ordered Ag$_{2}$S$_{0.5}$Se$_{0.5}$ (P4mm) by MACE-MPA-0 (machine-learned potential) -> volume per atom 25 Å³ per atom
Ta2Rh3Au (Pm) by r2SCAN+D3(BJ)-ATM -> volume per atom 15 Å³ per atom
ZrAuAl (P6$_{3}$mc) by r2SCAN+SOC -> volume per atom 19 Å³ per atom
MgZnCdGe3As6 (P1) by HSE06 -> volume per atom 24 Å³ per atom
Hf$_{3}$TaO (Pm$\bar{3}$m) by MACE-MPA-0 (machine-learned potential) -> volume per atom 17 Å³ per atom
Al3B2As5 (Imm2), -3% biaxial strain in the (100) plane by r2SCAN -> volume per atom 18 Å³ per atom
Cs2V2TeSSe4 (P1) by N12 (remark: doubtful: it relaxed to a cell whose proportions differ from the given one's by over 8%) -> volume per atom 32 Å³ per atom
KAgNaIrH6 (F-43m) by PBEsol -> volume per atom 11 Å³ per atom
RbCu$_{4}$S$_{3}$ (P4/mmm) by LDA -> volume per atom 17 Å³ per atom
Ti3CO8 (P1) by HISS -> volume per atom 19 Å³ per atom
Ir2Rh2Cu (Cm), at 10 GPa by LDA -> volume per atom 13 Å³ per atom
chalcopyrite CdSnAs2 (I-42d), -1% biaxial strain in the (100) plane by r2SCAN -> volume per atom 28 Å³ per atom
In5Ga2N5As2 (R3m), at 3 GPa by SevenNet-0 (machine-learned potential) -> volume per atom 17 Å³ per atom
Mg$_{3}$Cu$_{2}$ (P$\bar{3}$m1) by r2SCAN -> volume per atom 18 Å³ per atom
CoAuCu (P3m1), (11$\bar{2}$0)-plane biaxial strain: +2% by EAM (force field) -> volume per atom 14 Å³ per atom
Hf$_{2}$S (P$\bar{3}$m1) by HSE06 -> volume per atom 19 Å³ per atom